First-principles data

Compound, Space group, Case, Method, Remark, Density of states within about 0.2 eV of the Fermi level [states/eV per atom]
In, P4132, "(001) surface, 6.0 Å film", r2SCAN, doubtful, 0.405